compound & space group & system & theory & remark & result \\
\hline
Cd3Zn2Se4Te & Cm & - & HISS & - & volume per atom 27.2 Å3/atom \\
delafossite LaCuO2 & R-3m & - & revPBE0 & - & calculated smallest direct gap 4.790 eV \\
half-Heusler PtTiGe & F$\bar{4}$3m & uniaxial [110] strain of +1.5%, laterally clamped & r2SCAN & - & mean nearest-neighbour distance 2.581 Å; shortest Ge–neighbor distance in the first coordination shell 2.581 Å; longest Ge bond length in the first coordination shell 2.595 Å \\
Pt$_{2}$Ta & Cmcm & under +3% shear between [001] and [100] & HSE06 & - & electronic density of states near the Fermi level (within about 0.2 eV) 0.279 states/eV per atom; E$_{strain}$ 5.108 meV atom⁻¹; shear stress σ$_{s}$ 3.324 GPa \\
wurtzite boron arsenide & P6$_{3}$mc & under uniaxial strain of -3% in the [0001] direction & WC & - & E$_{strain}$ 15.22 meV atom⁻¹; applied uniaxial stress (σ > 0 for tension) -12.13 GPa \\
Pb$_{2}$Te$_{3}$ & R$\bar{3}$m & - & r2SCAN+rVV10 & - & lowest Γ-point phonon frequency excluding acoustic modes (imaginary reported as negative) 39.21 1/cm \\
K3Nb2BiO9 & P-3m1 & - & MACE-MPA-0 (machine-learned potential) & - & Hill-averaged shear modulus G$_{H}$ 88.17 GPa; Young's modulus (Voigt–Reuss–Hill average) 216.2 GPa; elastic stiffness c11 246.2 GPa; elastic stiffness c12 68.72 GPa; elastic stiffness c13 83.58 GPa; elastic stiffness c33 220.9 GPa \\
GaIn$_{2}$Ir$_{3}$Hf$_{3}$Mg$_{3}$ & Imm2 & - & r2SCAN & - & ΔH$_{f}$ -0.55 eV per atom \\
K$_{3}$OBr & Pm$\bar{3}$m & - & WC & - & harmonic mean of the directional hole effective masses 1.212 m_e \\
InHg$_{2}$AgS$_{4}$ & I$\bar{4}$2m & under uniaxial strain of +3% in the [001] direction & PBEsol & without LO-TO splitting & maximum zone-center phonon frequency (no LO-TO splitting) 296 1/cm \\
Al$_{6}$Ir$_{2}$CoTi$_{3}$ & Cmmm & P = 20 GPa & SCAN & - & electronic density of states near the Fermi level (within about 0.4 eV) 0.538 states/eV per atom \\
CuPt-ordered In$_{0.5}$Al$_{0.5}$P & R3m & P = 2 GPa & r2SCAN & - & volume per atom 22.4 Å3/atom \\